With HSE06-D3(BJ)//r²SCAN+rVV10, we obtain for tricarbonyl(trimethylenemethane)ruthenium adsorbed on a full inhibitor layer of butyl(dimethylamino)dimethylsilane (bound by SiMe2(nBu)(NMe2) + H* → SiC6H15* + C2H7N; 0.7 per nm²) on methylated amorphous SiO2 as a model for SiOCH, with 2.8 Si–CH3 nm⁻² and 1.4 OH nm⁻² (A = 1.45 nm² per cell) (remark: not checked against measurements; one patch of a glass that a learned potential made; the slab may have a lower form) a molecular adsorption energy, E(surface + molecule) − E(surface) − E(molecule) of -0.67 eV.